Simulation summary

Ca3AsBr3 (space group Pm-3m, no. 221) by r2SCAN with spin-orbit coupling → Rashba coefficient of the conduction edge in r2SCAN 0.00 eV Å, valley splitting of the valence edge in r2SCAN 0.000 meV
SbB3O6 (space group C2, no. 5) by r2SCAN with spin-orbit coupling → Rashba coefficient of the conduction edge in r2SCAN 0.22 eV Å, share of the conduction edge's spins on one axis in r2SCAN 73 %, overall share of the conduction edge's spins on one axis in r2SCAN 73 %, valley splitting of the valence edge in r2SCAN 0.000 meV